Simulation summary

formula; space group; system; method; remark; result
Au2O3; Fdd2; holes; HSE06+SOC; -; "Seebeck coefficient at 900 K (doping 1e+18 per cm³) 813 μV/K; Seebeck coefficient at 900 K (doping 1e+19 per cm³) 615 μV/K; Seebeck coefficient at 900 K (doping 1e+20 per cm³) 417 μV/K; Seebeck coefficient at 900 K (doping 1e+21 per cm³) 222 μV/K"
BaGa(BO3)F2; P63/m; electrons; r2SCAN+SOC; -; "Seebeck coefficient at 900 K (doping 1e+18 per cm³) -548 μV/K; Seebeck coefficient at 900 K (doping 1e+19 per cm³) -351 μV/K; Seebeck coefficient at 900 K (doping 1e+20 per cm³) -169 μV/K"
ordered BaZr0.5Ti0.5N2; P4mm; electrons in the conduction band; HSE06+SOC; -; "Seebeck coefficient at 900 K (doping 1e+18 per cm³) -560 μV/K; Seebeck coefficient at 900 K (doping 1e+19 per cm³) -362 μV/K; Seebeck coefficient at 900 K (doping 1e+20 per cm³) -166 μV/K"
GaSbS3; Pnma; p-type carriers; HSE06+SOC; -; "Seebeck coefficient at 900 K (doping 1e+18 per cm³) 772 μV/K; Seebeck coefficient at 900 K (doping 1e+19 per cm³) 574 μV/K; Seebeck coefficient at 900 K (doping 1e+20 per cm³) 376 μV/K; Seebeck coefficient at 900 K (doping 1e+21 per cm³) 178 μV/K"
C4H7N8NaO3; P-1; p-type carriers; r2SCAN+SOC; The holes are so heavy that they may hop rather than move in bands, which the calculation assumes; "Seebeck coefficient at 900 K (doping 1e+18 per cm³) 786 μV/K; Seebeck coefficient at 900 K (doping 1e+19 per cm³) 588 μV/K; Seebeck coefficient at 900 K (doping 1e+20 per cm³) 389 μV/K; Seebeck coefficient at 900 K (doping 1e+21 per cm³) 188 μV/K"
ordered MgSn0.5Si0.5As2; I-4; electrons in the conduction band; HSE06+SOC; -; "Seebeck coefficient at 900 K (doping 1e+18 per cm³) -612 μV/K; Seebeck coefficient at 900 K (doping 1e+19 per cm³) -420 μV/K; Seebeck coefficient at 900 K (doping 1e+20 per cm³) -254 μV/K; Seebeck coefficient at 900 K (doping 1e+21 per cm³) -125 μV/K"
zinc titanium nitride; I-42d; p-type carriers; HSE06+SOC; -; "Seebeck coefficient at 900 K (doping 1e+18 per cm³) 786 μV/K; Seebeck coefficient at 900 K (doping 1e+19 per cm³) 587 μV/K; Seebeck coefficient at 900 K (doping 1e+20 per cm³) 390 μV/K; Seebeck coefficient at 900 K (doping 1e+21 per cm³) 203 μV/K"
MgSn(SO4)2; C2/m; p-type carriers; r2SCAN+SOC; -; "Seebeck coefficient at 900 K (doping 1e+18 per cm³) 775 μV/K; Seebeck coefficient at 900 K (doping 1e+19 per cm³) 577 μV/K; Seebeck coefficient at 900 K (doping 1e+20 per cm³) 378 μV/K; Seebeck coefficient at 900 K (doping 1e+21 per cm³) 182 μV/K"